amorphous indium gallium zinc oxide (In:Ga:Zn = 3:1:2 in atomic ratio) with interstitial hydrogen, average over sites
functional: r²SCAN + transition-state theory
remark: a learned potential made the glass; not checked against measurements; in r2SCAN it would probably ionise first at some sites
log10 of the lowest-barrier hop's rate per second (charge -1, H moves among the metals, at 100 °C): 2.2
log10 of the lowest-barrier hop's rate per second (charge -1, H moves among the metals, at 250 °C): 5.3
log10 of the lowest-barrier hop's rate per second (charge -1, H moves among the metals, at 400 °C): 7.1

O vacancy occupied by a single H atom in amorphous In-Ga-Zn-O (In:Ga:Zn = 2:3:1), average over sites
functional: r²SCAN + transition-state theory
remark: a learned potential made the glass; not checked against measurements; in r2SCAN it would probably ionise first at some sites
log10 of the lowest-barrier hop's rate per second (charge +1, H moves among the metals, at 100 °C): -4.1
log10 of the lowest-barrier hop's rate per second (charge +1, H moves among the metals, at 250 °C): 0.8
log10 of the lowest-barrier hop's rate per second (charge +1, H moves among the metals, at 400 °C): 3.5

an O vacancy holding two H in amorphous InGaZnO4 of low density (5.24 g/cm³), mean over sites
functional: DD-PBE0 + transition-state theory with r²SCAN prefactors
remark: a learned potential made the glass; not checked against measurements
log10 of the lowest-barrier hop's rate per second (charge 0, H moves among the metals, at 100 °C): 2.4
log10 of the lowest-barrier hop's rate per second (charge 0, H moves among the metals, at 250 °C): 5.4
log10 of the lowest-barrier hop's rate per second (charge 0, H moves among the metals, at 400 °C): 7.1

amorphous indium gallium zinc oxide (In:Ga:Zn = 1:3:6 in atomic ratio) with interstitial hydrogen, average over sites
functional: r²SCAN + transition-state theory
remark: a learned potential made the glass; not checked against measurements; in r2SCAN it would probably ionise first at some sites
log10 of the lowest-barrier hop's rate per second (charge -1, H moves among the metals, at 100 °C): 3.3
log10 of the lowest-barrier hop's rate per second (charge -1, H moves among the metals, at 250 °C): 6.1
log10 of the lowest-barrier hop's rate per second (charge -1, H moves among the metals, at 400 °C): 7.6

an O vacancy holding two H in amorphous Ga-Zn oxide (Ga:Zn = 1:2), mean over sites
functional: DD-PBE0 + transition-state theory with r²SCAN prefactors
remark: a learned potential made the glass; not checked against measurements
log10 of the lowest-barrier hop's rate per second (charge 0, from two H on metals to H2, at 100 °C): -8.0
log10 of the lowest-barrier hop's rate per second (charge 0, from two H on metals to H2, at 250 °C): -1.9
log10 of the lowest-barrier hop's rate per second (charge 0, from two H on metals to H2, at 400 °C): 1.4

O vacancy occupied by a single H atom in amorphous In-Ga-Zn-O (In:Ga:Zn = 2:1:3), average over sites
functional: HSE06 (relaxed in HSE06) + transition-state theory with r²SCAN prefactors
remark: a learned potential made the glass; not checked against measurements; in r2SCAN it would probably ionise first at some sites
log10 of the lowest-barrier hop's rate per second (charge +1, H moves among the metals, at 100 °C): -10.3
log10 of the lowest-barrier hop's rate per second (charge +1, H moves among the metals, at 250 °C): -3.6
log10 of the lowest-barrier hop's rate per second (charge +1, H moves among the metals, at 400 °C): 0.2

V_O filled by two H in amorphous In-Ga-Zn-O, In:Ga:Zn = 1:1:2, average over sites
functional: DD-PBE0 + transition-state theory with r²SCAN prefactors
remark: a learned potential made the glass; not checked against measurements; in r2SCAN it would probably ionise first at some sites
log10 of the lowest-barrier hop's rate per second (charge 0, from two H on metals to H2, at 100 °C): -3.4
log10 of the lowest-barrier hop's rate per second (charge 0, from two H on metals to H2, at 250 °C): 1.4
log10 of the lowest-barrier hop's rate per second (charge 0, from two H on metals to H2, at 400 °C): 4.1

V_O filled by two H in amorphous In-Ga-Zn-O, In:Ga:Zn = 1:3:2, average over sites
functional: r²SCAN + transition-state theory
remark: a learned potential made the glass; not checked against measurements
log10 of the lowest-barrier hop's rate per second (charge 0, from two H on metals to H2, at 100 °C): -3.1
log10 of the lowest-barrier hop's rate per second (charge 0, from two H on metals to H2, at 250 °C): 1.7
log10 of the lowest-barrier hop's rate per second (charge 0, from two H on metals to H2, at 400 °C): 4.4